DFT results

PBEsol on HSE06 geometries run on heterostructure of SiO₂ on 4H-SiC with (1-100) substrate orientation, interstitial H (charge -1; 1.7 Å into the 4H-SiC from the interface; nearest its centre are H at 0.0 Å, C at 1.1 Å and Si at 2.0 Å) in a stack (remark: atoms' shifts narrowly missed their lab check; one small model of the interface) finished: initial-state C 1s binding-energy shift caused by the defect (one atom 3.4 Å from the defect's centre) = -0.41 eV, initial-state O 1s binding-energy shift caused by the defect (one atom 3.5 Å from the defect's centre, the lower in value of 2 sorts there) = -3.74 eV, initial-state O 1s binding-energy shift caused by the defect (one atom 3.5 Å from the defect's centre, the higher in value of 2 sorts there) = -0.55 eV, initial-state C 1s binding-energy shift caused by the defect (one atom 3.5 Å from the defect's centre) = -0.78 eV
PBEsol on r2SCAN geometries run on Ti₃AlC(001)/amorphous HfO₂/Ti₃AlC(001), Ti vacancy (in the electrode's outer plane; nearest its centre are C at 2.1 Å, O at 2.2 Å and Ti at 2.8 Å) in a stack (remark: atoms' shifts narrowly missed their lab check; one small model of the interface; the stack's own moments are left out) finished: initial-state C 1s binding-energy shift caused by the defect (one atom 2.1 Å from the defect's centre) = -0.18 eV, initial-state O 1s binding-energy shift caused by the defect (one atom 2.2 Å from the defect's centre) = -0.62 eV, initial-state Ti 2p binding-energy shift caused by the defect (mean over 2 atoms 2.8 Å from the defect's centre) = -0.04 eV, initial-state Al 2p binding-energy shift caused by the defect (one atom 2.8 Å from the defect's centre) = 0.02 eV, initial-state Ti 2p binding-energy shift caused by the defect (mean over 2 atoms 3.0 Å from the defect's centre) = -0.12 eV, initial-state Al 2p binding-energy shift caused by the defect (one atom 3.0 Å from the defect's centre) = 0.05 eV